| compound | symmetry | case | functional | remark | result |
|---|---|---|---|---|---|
| O vacancy with added H and F near the a-HfO2/a-SiO2 interface | - | 0.3 angstroms inside the HfO2 (amorphous) from interface 1 | DFT-r2SCAN | one site in one model; not checked against measurements | fixed-charge (q = +1) binding energy relative to free H and F atoms, positive if bound 7.19 eV; fixed-charge (q = 0) binding energy relative to free H and F atoms, positive if bound 8.48 eV; energy released on binding a free H atom and a free F atom, E_F = E_CBM of a-HfO2 9.46 eV |
| amorphous Ga-Zn-O with Ga:Zn = 2:1 | - | H atom (of a hydroxyl; nearest O at 0.973 and 2.12 Å; its O has Ga at 1.93 Å (which has 5 O), Zn at 2.08 Å (5 O), Zn at 2.16 Å (5 O)) at interstitial H (charge +1; as a hydroxyl; nearest metals Zn at 2.4 Å, Ga at 2.4 Å, Ga at 2.5 Å, Zn at 2.6 Å and Ga at 2.7 Å) | LAK on r²SCAN geometries | such values missed their lab check, which had only other elements; a learned potential made the glass | ²H quadrupole coupling constant C_Q 0.273 MHz; EFG tensor asymmetry 0.03 |
| PtAl2 | Fm-3m | interstitial O, having pushed one Pt off its site | PBEsol + defect scattering theory | not checked against measurements; less reliable, as a host atom has left its site; another form has nearly the same energy | residual resistivity increase per at.% of defects, dilute limit 17.1 μΩ cm per at.% |
| single hydrogen atom substituted into the tungsten lattice 3.1 Å beneath the (100) face | - | H at the vacancy edge, cost of creating the vacancy included | r²SCAN+rVV10 on rescaled rev-vdW-DF2 geometries | the same calculation in rev-vdW-DF2 missed its lab check on pure metals | substitution energy of H for W, H from gaseous ½ H2, W returned to solid W 3.15 eV; energy change on moving the impurity to this site from an equivalent site 4.6 Å below the surface -0.48 eV |
| β-gallium oxide | C2/m | substitutional vanadium impurity at the gallium site, 6-fold O-coordinated Ga site, mean distance 2.00 Å, total magnetic moment 1 μB for q = +1 and 2 μB for q = 0 | DD-r²SCAN + one-dimensional multiphonon theory with HSE06 coupling | the host also self-traps holes; other routes probably dominate; such values missed their lab check badly, and real capture can be far faster | σ_p (direct multiphonon, 300 K, q = 0) 6.3e-24 cm² |
| HF2⁻ cleavage of the Si–H bond of SiH2(NH2)–H in water, a hydrogen-rich nitride or polysilazane cluster model | - | explicit solvation by 3 further H2O, 1 mol dm⁻³ etchant, by an associative mechanism | PBE0-D3(BJ)/SMD//B3LYP-D4 | this method missed its lab check; the change with temperature is unreliable; probably overstates the barrier, as another protonated group would leave first | log10 of the pseudo-first-order Eyring rate constant per bond in s⁻¹ at 80 °C and 1 mol/L etchant 3.2 |
| 11.2 F/nm² adsorbed on the initially bare 4H-SiC (11-20) surface | - | 1.07 nm² surface cell | r²SCAN+rVV10 | a rebuilt layer, which a real surface needn't reach; from a provisional projection | ⟨ICOHP⟩ of F–Si bonds, added F bound to 1 Si -8.83 eV; average covalent bond order ICOBI between F and Si for newly added F bonded to 1 Si 0.67 |
| rutile tin dioxide | - | N_i diffusion, path: the lowest for long-range travel along one line, charge +1 | DFT-HSE06 | a change of spin could lower the barrier; a rival form or path lies close; not checked against measurements | migration volume (positive if pressure raises the barrier) -3.2 Å^3 |
| monoclinic (P21/c) ZrO2 with Ga on 6.25% of the cation sites and compensating vacancies on 1.56% of the O sites | - | clamped to the polar phase's (111) plane at +3% biaxial strain, in its own lowest orientation, one quasi-random Zr30Ga2O63 cell | DFT (LDA) | not checked against measurements | computed bandgap energy (counting any defect levels) 3.64 eV |
| Al(N(CH3)2)3 adsorbed on Al/Cu-terminated θ-CuAl2(101) | - | - | detailed balance with unit sticking on r²SCAN+rVV10//rev-vdW-DF2 | the same calculation in rev-vdW-DF2 missed its lab check on binding energies | log10(k_d/s⁻¹) for desorption at 200 °C -9.1; log10(k_d/s⁻¹) for desorption at 300 °C -4.2; log10(k_d/s⁻¹) for desorption at 400 °C -0.9 |
| clean Ir(111) | - | ordered monolayer of the carboxylic acid C12H24O2 (R-COOH → RCOO* + ½ H2, R = undecyl), molecular coverage 5.24 nm⁻², 1 per periodic cell | rev-vdW-DF2 | this kind of calculation missed its lab check; such changes were mostly too negative | ΔΦ -2.31 eV |
| amorphous In-Ga-O with In:Ga = 1:1 | - | O atom (bonded to 2 In and 1 Ga; 3.37 Å from the defect) at an O vacancy (charge 0; the missing O was bonded to 3 Ga; nearest metals Ga at 1.4 Å, Ga at 1.9 Å, Ga at 2.3 Å, In at 3.4 Å and Ga at 3.7 Å) | DFT-r2SCAN | such values missed their lab check; a learned potential made the glass | nuclear quadrupole coupling constant C_Q of ¹⁷O 5.36 MHz; EFG tensor asymmetry 0.09 |
| amorphous Ga-Zn-O with Ga:Zn = 5:1 | - | O vacancy with one H 2.2 Å away (charge 0; as H on metal; the missing O was bonded to 2 Ga and 1 Zn; the metals nearest to the vacant site are Ga at 1.8 Å, Ga at 2.0 Å, Zn at 2.4 Å, Ga at 3.1 Å and Ga at 3.1 Å) | DFT-HSE06 | not checked against measurements; a learned potential made the glass | E_q − ½(E_(q−1) + E_(q+1)) (> 0: charge state q never stable) 1.29 eV |
| amorphous 3:1:1 indium-gallium-zinc oxide | - | O atom (bonded to 1 In and 2 Ga; 2.80 Å from the defect) at an O vacancy with one H 3.4 Å away (charge -1; as H on metal; the missing O was bonded to 2 In, 1 Ga and 1 Zn; the metals nearest to the vacant site are In at 1.9 Å, In at 1.9 Å, In at 2.5 Å, Zn at 2.5 Å and Ga at 3.3 Å) | HSE06 on r²SCAN geometries | such values missed their lab check; a learned potential made the glass; metals trap two of the electrons, and in HSE06 such forms are almost never as stable as charge +1 | nuclear quadrupole coupling constant C_Q of ¹⁷O 4.81 MHz |
| m-hafnium oxide | - | complex formed by a substitutional scandium impurity at the hafnium site and an oxygen vacancy, charge +2, spin 1/2, on the O site with 3 Hf at a mean 2.08 Å, about C1 symmetry, nucleus: Hf with 7 O at 2.04 to 2.26 Å, 4.61 Å from the atom with the most spin | r²SCAN on HSE06 geometries | - | N↑ − N↓ in the atom's Voronoi cell 0.002 electrons |
| amorphous TiSi2O6 | - | one HCl molecule | transition-state theory on r²SCAN+rVV10 | not checked against measurements; a learned potential made the glass; for the intact gas, which may also react with the glass; uncertain by an order of magnitude or more; a real film may be far more permeable; in some cells counted from a lower form of the glass | log10 P (P in mol m⁻¹ s⁻¹ Pa⁻¹, dilute gas, 200 °C, median of 5 cells) -30.7; log10 P (P in mol m⁻¹ s⁻¹ Pa⁻¹, dilute gas, 400 °C, median of 5 cells) -26.1; log10 P (P in mol m⁻¹ s⁻¹ Pa⁻¹, dilute gas, 900 °C, median of 5 cells) -21.4 |
| amorphous In-Zn-O with In:Zn = 5:1 | - | Zn atom (bonded to 4 O; 3.46 Å from the defect) at interstitial H (charge -1; as H on metal; nearest metals In at 1.8 Å, In at 1.9 Å, Zn at 2.2 Å, Zn at 3.5 Å and In at 3.5 Å) | DFT-r2SCAN | not checked against measurements; a learned potential made the glass; usually not the lowest form at this charge; without the cell's charged background, about 0.2 eV higher per unit of positive charge; with the core hole its sign may differ | initial-state chemical shift of the Zn 1s binding energy from its mean in the defect-free film -0.21 eV; ΔE_B(Zn 1s, initial state) with respect to the same site in the defect-free cell -0.06 eV |
| InGaZnO4 glass | - | reaction In-O + HF → In-F + H-O of one molecule with one In-O bond, typical In–O bond of 2.26 Å, with 6 O around the attacked In and 2 Zn plus 2 In on the leaving O, at angles of 90°, 99° and 132° to the bond, bare site | r²SCAN+rVV10 | a learned potential made the glass | net charge on the attacked In by Bader partitioning 1.92 e; net atomic charge of the leaving O from Bader analysis -1.27 e |
| Si-O bond breaking by OH⁻(aq) in SiO2 modeled as a Si(OH)F2-OSiH3 cluster | - | A-type (associative) path, +1 explicit H2O, 1 M etchant | r²SCAN-D4/SMD//B3LYP-D4 | this method missed its lab check; with so few waters the separated reactants lie too high, so the etchant seems too reactive | Gibbs free energy of association of the separated reactants into the reactant complex at 25 °C -64.9 kJ mol⁻¹; ΔG(separated reactants → TS1) for Si-O formation with 2 H transfers at 25 °C -14.2 kJ mol⁻¹; Gibbs free energy of the intermediate (adduct) relative to the separated reactants at 25 °C -85.0 kJ mol⁻¹; free energy of the second transition state (Si–O bond breaking and hydrogen transfer) with respect to the isolated reactants at 25 °C -30.8 kJ mol⁻¹; Gibbs free energy of the product complex relative to the separated reactants at 25 °C -75.9 kJ mol⁻¹ |
| amorphous In-Ga-Zn oxide (In:Ga:Zn = 3:1:2) | - | In atom (neighbours O at 2.05, 2.08, 2.09, 2.14 and 2.29 Å; nearest metal Ga at 3.03 Å; 2.59 Å from the defect) at an O vacancy (charge +2; the missing O was bonded to 1 In, 1 Ga and 1 Zn; nearest metals Zn at 1.8 Å, Ga at 2.0 Å, In at 2.6 Å, In at 3.3 Å and In at 3.4 Å) | DFT-r2SCAN | such values missed their lab check, which had only other elements; a learned potential made the glass; the structure isn't a minimum in HSE06 | ¹¹⁵In nuclear quadrupole coupling constant (C_Q) 260 MHz; EFG tensor asymmetry 0.36 |
| aqueous cleavage of the Si-O bond of SiH-O at a corner of the cage Si4O6, whose other corners bear H (a cluster model of hydrogen silsesquioxane) by H3PO4 | - | explicit solvation by 3 further H2O, 1 mol dm⁻³ etchant, by an associative mechanism | LC-ωPBE-D3(BJ)/SMD//B3LYP-D4 | this method missed its lab check | Gibbs free energy of the intermediate (adduct) relative to the separated reactants at 25 °C 23.9 kJ mol⁻¹ |
| single Si vacancy in the near-interface region of SiO2 on (111)-oriented Si | - | d = 4.9 Å into Si from interface 1, 4 bonded Si neighbours | DFT-HSE06 | one site in one model; this method missed its lab check | isotropic Si-29 hyperfine coupling constant of the atom with the largest spin density, charge state -1 -333.7 MHz |
| Ag (silver) | Fm-3m | one chlorine atom captured by a single vacancy, Cl neighboring 12 Ag, incl. vacancy formation, μ_Cl from HCl with H2 as product | PBEsol on rescaled r²SCAN geometries | not checked against measurements | heat of solution without zero-point correction 1.06 eV; heat of solution with the ZPE correction calculated in r2SCAN 1.03 eV |
| rock-salt AlN co-doped with 4.17 at.% Ga and 4.17 at.% Gd (cation basis) | - | zero pressure, one Al44Ga2Gd2N48 SQS | r²SCAN+rVV10 | - | effective coordination number (ECN) of Al 5.9; mean bond length around Al 2.033 angstrom; effective coordination number (ECN) of Gd 6.0; mean bond length around Gd 2.239 angstrom; effective coordination number (ECN) of Ga 6.0; mean bond length around Ga 2.086 angstrom |